LAK on r²SCAN geometries run on low-density amorphous structure of InGaZnO₄ at 4.75 grams per cubic centimetre, O atom (bonded to 1 In, 1 Ga and 2 Zn at 1.89 to 2.29 Å), no defects, quench #7 (remark: such values missed their lab check; a learned potential made the glass; the sign means little, as η is near 1) finished: ¹⁷O QCC (C_Q) = 1.57 MHz